Simulation summary

Calculations on MnCu₃N (No. 221) with HSE06 hybrid DFT yield a largest spin moment on one atom of 4.437 μB.
Calculations on a sheet of Sn4SSe7 (Cm) (2 layers) with HSE06+D3(BJ) yield a theoretical smallest direct gap of 1.511 eV and a hole mass (harmonic mean over directions) of 0.333 m_e.
With HSE06 hybrid DFT, we obtain for Sr₂PtSn₆(0001) (No. 164) (6.0 Å film) a work function of 3.5 eV.
Calculations on the (100) surface of InAlAsSb (Pmn21) (15.1 Å film) with HSE12 yield a theoretical band gap of 1.8 eV.
Calculations on SrTiN₂(100) (No. 129) (13.5 Å film) with r2SCAN meta-GGA yield a surface energy of 1.4 J/m2.
Calculations on a neutral beryllium vacancy (site 1 of 2) in Be₂Cd₂Zn₃S₇ (No. 8) (42-atom cell) with DFT (PBEsol) (remark: doubtful: the moment doesn't fit the electron count, so bands are partly filled on this k-mesh) yield a theoretical widest gap near the Fermi level of 2.067 eV and a theoretical gap between filled and empty levels of 0.000 eV.
With HISS, we obtain for the (010) surface of SrLaO4 (Cm) (10.1 Å film) (remark: doubtful: it includes the strain energy of another functional's geometry) a surface energy of 0.7 J/m2.
With DFT (PBEsol), we obtain for aluminum substituting for germanium (site 3 of 3) in SnGe₃O₈ (No. 47) (1 in 9) (remark: doubtful) a net spin moment of the cell of 0.134 μB and a largest spin moment on one atom of 0.017 μB.